Calculated properties

WMnFeAl [F-43m], (110) surface, no spin | r²SCAN | work function 4.84 eV
RbPbLaF6 [Imm2] | r²SCAN+U | volume 17.9 Å³/atom
BaCaSiO4 [P3] | HSE | theoretical least direct gap 6.38 eV
Na17CaMg18IrBi17 [P4mm], (001) surface | RPBE (remark: relaxed again to a volume 8% larger than its try's) | adsorption energy of C by RPBE 2.19 eV
Ni8In3GaN2 [P21/m] | r²SCAN | shear modulus 55 GPa | Young's modulus 148 GPa
Ca3SnTe4 [Pm-3m] | r²SCAN | density 4.81 g/cm³ | energy above competing phases 5 meV/atom | cohesive energy 3.83 eV/atom
SrLa3Cr2Ru2O12 [P1] | r²SCAN | volume 12.0 Å³/atom
KAuC [Cmcm] | r²SCAN | volume 24.2 Å³/atom
Zr3CTe [Cmcm] | r²SCAN | bulk modulus 132 GPa
CaAl2S4 [Fddd] | r²SCAN | volume 21.9 Å³/atom
Hf3Ga2B4 [P-3m1] | revTPSS | magnetic moment 0.00 μB/atom
Ni7Ti9O24 [R3], neutral O monovacancy, O-rich | r²SCAN | formation energy 4.69 eV
Ba3SiO4 [I4/mcm] | HSE | theoretical band gap 0.00 eV
LiHgBO3 [C2/c] | a fit to the RPA's screening (on r²SCAN's bands) | inverse range of the screening 1.35 Å⁻¹
Mg2Zn3TeS4 [P1] | r²SCAN | magnetic moment 0.00 μB/atom
PrNiGe3 [I4mm] | DFT-LDA | formation energy -0.64 eV/atom